Simulation summary

Si-substituted GaSb (F-43m, 3.12% Si occupancy on the Ga site, 5.5×10²⁰ cm⁻³), periodically repeated neutral impurity, at the pure host's r2SCAN+rVV10 lattice constants, SOC not included | LAK on r²SCAN geometries (remark: not checked against measurements) | ratio of free-electron concentration to dopant concentration 1
InSb (F-43m) with Se on 3.12% of the Sb sites (4.5×10²⁰ cm⁻³), periodic array of neutral dopants, at the undoped r2SCAN+rVV10 lattice, no spin-orbit coupling | HSE06 on r²SCAN geometries (remark: not checked against measurements) | ratio of free-electron concentration to dopant concentration 1 | calculated undoped host band gap 0.317 eV
In-site-doped In2O3 (Ia-3) with [P]/([P] + [In]) = 3.12% (9.5×10²⁰ cm⁻³), neutral dopant in a periodic supercell, site coordinated by 6 O, undoped r2SCAN lattice parameters, site symmetry 2, without SOC | HSE06 on r²SCAN geometries (remark: not checked against measurements) | ratio of free-electron concentration to dopant concentration 2 | calculated undoped host band gap 2.587 eV
SnO2:I (P42/mnm, 3.12% of the O sublattice, [I] = 1.7×10²¹ cm⁻³), neutral dopants repeated periodically, r2SCAN lattice constants of the undoped host, site symmetry m (Cs), SOC neglected | LAK on r²SCAN geometries (remark: not checked against measurements; the host is distorted throughout the cell; another form is close in energy, and other methods may prefer it) | ratio of free-electron concentration to dopant concentration 1
3C-SiC (space group F-43m) doped with 3.0×10²¹ cm⁻³ Se occupying 6.25% of the C sites, regularly spaced neutral dopants, constrained to the pristine r2SCAN cell, no SO coupling | HSE06 on r²SCAN geometries (remark: not checked against measurements) | ratio of free-electron concentration to dopant concentration 2 | calculated undoped host band gap 2.223 eV
titanium-doped P6₃mc ZnO with 1.39% substitution on the zinc sublattice (5.9×10²⁰ dopant atoms/cm³), regularly spaced neutral dopants, constrained to the pristine r2SCAN cell, no SO coupling | DFT (r2SCAN) (remark: not checked against measurements) | ratio of free-electron concentration to dopant concentration 2
anatase TiO2 (I41/amd) doped with Cl on 3.12% of the O sites (1.8×10²¹ cm⁻³), neutral dopants repeated periodically, r2SCAN lattice constants of the undoped host, site symmetry m (Cs), SOC neglected | TASK on r²SCAN geometries (remark: not checked against measurements) | ratio of free-electron concentration to dopant concentration 1
Br-doped wurtzite CdSe (P6₃mc) with Br on 2.78% of the Se sites (4.9×10²⁰ cm⁻³), periodically repeated neutral impurity, at the pure host's r2SCAN+rVV10 lattice constants, SOC not included | LAK on r²SCAN geometries (remark: not checked against measurements) | ratio of free-electron concentration to dopant concentration 1